Calculations on a neutral Ga vacancy (site 1 of 3) in InGa3N2As2 in Pm (32-atom cell) with r2SCAN yield a maximum change in position of a host atom of 0.532 Å.

With HISS, we obtain for aluminum substituting for silicon in CrB-type zirconium monosilicide (1 out of 12) a D(E) averaged from about 0.4 eV below to about 0.4 eV above EF of 0.230 states/eV per atom.

With r2SCAN+D4, we obtain for a neutral missing zinc atom in AlIn3Zn2O8 in R-3m (simulation box of 28 atoms) a calculated HOMO-LUMO gap of 0.231 eV.

Calculations on Ga2Ir in P-62m with r2SCAN yield a D(E) averaged from about 0.4 eV below to about 0.4 eV above EF of 0.274 states/eV per atom.

With rVV10, we obtain for a 2D slab of MoV2Se6 in C2/m (2 monolayers) (remark: doubtful) a D(E) averaged from about 0.2 eV below to about 0.2 eV above EF of 0.382 states/eV per atom.

Calculations on FePd5 in Cmmm with MEAM (force field) yield a modulus of rigidity (Hill average) of 47.12 GPa, an isotropic Young's modulus in the Voigt–Reuss–Hill (VRH) scheme of 130.1 GPa, a Hill-averaged Poisson ratio of 0.380, a polycrystalline P-wave velocity of 4.648 km/s, a transverse elastic wave velocity in the polycrystal of 2.043 km/s and a Debye characteristic temperature from elastic data of 282.1 K.

With r2SCAN, we obtain for bismuth substituting for niobium (site 2 of 2) in beta-Pt3Nb (1 out of 8) a D(E) averaged from about 0.4 eV below to about 0.4 eV above EF of 0.493 states/eV per atom.

With PBEsol, we obtain for the Zr2AsN(110) surface in P4/mmm (t_film = 5.0 Å) an E_surf of 0.14 J/m^2.